Simulation summary

La3HfSc2Ga6 in Cmmm by BLYP (remark: doubtful: it includes the strain energy of another functional's geometry) → energy of mixing from LaScGa2 and LaHfGa2 in the P4/mmm structure -1.681 meV/atom